SiCH2CHCH2* → CH2CHCH2* + Si* on the (111) face of NiSi2 terminated by Si was studied in rev-vdW-DF2, where its C-Si bond length in the transition state (breaking bond) equals 2.04 Å, its modulus of the imaginary harmonic frequency of the transition structure on a rigid slab equals 17 cm-1, its q_ads(TS), net Bader charge equals -0.22 e and its ZPE difference between transition state and initial state equals -0.04 eV.
the reaction SiCl3CH3* → CH3* + SiCl3* on Ni-terminated δ-Ni2Si(100) (axes b < a < c) was studied in rev-vdW-DF2, where its C-Si bond length in the transition state (breaking bond) equals 2.23 Å, its modulus of the imaginary harmonic frequency of the transition structure on a rigid slab equals 110 cm-1, its q_ads(TS), net Bader charge equals -0.22 e and its ZPE difference between transition state and initial state equals -0.04 eV.
scission of surface-bound SiF2(CH3)2 into surface-bound SiF2CH3 and CH3 on Ru(0001) was studied in rev-vdW-DF2, where its C-Si bond length in the transition state (breaking bond) equals 2.02 Å, its modulus of the imaginary harmonic frequency of the transition structure on a rigid slab equals 182 cm-1, its q_ads(TS), net Bader charge equals -0.17 e and its ZPE difference between transition state and initial state equals -0.08 eV.
the elementary step SiClCH2CHCH2* → CH2CHCH2* + SiCl* on NiSi(111) with mixed Ni/Si termination was studied in rev-vdW-DF2, where its C-Si bond length in the transition state (breaking bond) equals 2.44 Å, its modulus of the imaginary harmonic frequency of the transition structure on a rigid slab equals 190 cm-1, its q_ads(TS), net Bader charge equals -0.51 e and its ZPE difference between transition state and initial state equals -0.04 eV.